Simulation summary

Within r²SCAN, a (100) slab of beta-NaFeO2-type cadmium germanium nitride is found to have a VBM depth below vacuum of 5.35 eV.